Calculations on near-interface N vacancy in Si2N2O/Si(001) (3.2 Å into the amorphous Si2N2O from interface 2, at a site bonded to 3 Si) with HSE06 (remark: one site in one model; this method missed its lab check) yield a transition level above valence band of Si (+1/-1) of 1.08 eV, a transition level below conduction band of Si (+1/-1) of 0.04 eV, a transition level above valence band of amorphous Si2N2O (+1/-1) of 2.75 eV and a transition level below conduction band of amorphous Si2N2O (+1/-1) of 2.26 eV.

Calculations on H_i in the interfacial region of Si4O5N2 on Si(001) (0.5 Å into the amorphous Si4O5N2 from interface 1, bonded to 1 Si at charge +1, bonded to 1 Si at charge -1) with r2SCAN (remark: one site in one model; includes a wider rearrangement of the stack; not converged with the cell's size; the same calculation in HSE06 missed its lab check) yield a transition level above valence band of Si (+1/-1) of 0.25 eV.

Calculations on Si dangling bond with two Si and one O back bonds near the Si(001)/Al2O3 interface (0.6 Å into the Si from interface 1, the upper (001) face of Si against Al2O3) with TASK (remark: one site in one model; the same calculation in HSE06 failed its lab check) yield a transition level above valence band of Si (+1/0) of 0.53 eV and a transition level above valence band of Si (0/-1) of 0.56 eV.

Calculations on a Si vacancy with added H near the interface of SiO2 on Si(001) (model 3) (3.4 Å into the Si from interface 1) with TASK (remark: one site in one model; includes a wider rearrangement of the stack; the same calculation in HSE06 missed its lab check) yield a transition level above valence band of Si (0/-1) of 0.17 eV.

With HSE06, we obtain for interstitial O near the interface of HfO2/SiO2 on Si(001) (1.1 Å into the amorphous SiO2 from interface 1, the upper (001) face of Si against SiO2, bonded to 2 Si at charge 0, bonded to 2 Si at charge -2) (remark: one site in one model; one charge is only metastable; the defect moves or rebonds away from this site; not converged with the cell's size; its depth differs with its charge; this method missed its lab check) a transition level above valence band of Si (0/-1) of 5.48 eV, a transition level below conduction band of Si (0/-1) of -4.35 eV, a transition level above valence band of amorphous SiO2 (0/-1) of 9.35 eV, a transition level below conduction band of amorphous SiO2 (0/-1) of -1.88 eV, a transition level above valence band of amorphous HfO2 (0/-1) of 8.68 eV and a transition level below conduction band of amorphous HfO2 (0/-1) of -3.12 eV.

With TASK, we obtain for near-interface N vacancy in Si3N4/Si(111) (1.2 Å into the amorphous Si3N4 from interface 2, at a site bonded to 3 Si) (remark: one site in one model; the same calculation in HSE06 missed its lab check) a transition level above valence band of Si (+1/0) of 0.21 eV and a transition level above valence band of Si (0/-1) of 0.88 eV.

Calculations on boron replacing a dangling-bond silicon atom back-bonded to three silicon atoms close to the Si(001)–HfO2 interface (0.6 Å into the Si from interface 1, the upper (001) face of Si against HfO2) with HSE06 (remark: one site in one model; one charge is only metastable; this method missed its lab check) yield a transition level above valence band of Si (-1/-2) of 1.61 eV.

With HSE06, we obtain for an O vacancy near an interface of the Hf0.5Zr0.5O2/SiO2/Si(001) stack (2.6 Å into the amorphous SiO2 from interface 3, the second interface of SiO2 with Hf0.5Zr0.5O2, at a site bonded to 1 Hf + 1 Si) (remark: one site in one model; this method missed its lab check) a transition level above valence band of Si (+1/0) of 0.33 eV, a transition level below conduction band of Si (+1/0) of 0.80 eV, a transition level above valence band of amorphous Hf0.5Zr0.5O2 (+1/0) of 3.62 eV, a transition level below conduction band of amorphous Hf0.5Zr0.5O2 (+1/0) of 1.69 eV, a transition level above valence band of amorphous SiO2 (+1/0) of 4.15 eV and a transition level below conduction band of amorphous SiO2 (+1/0) of 3.32 eV.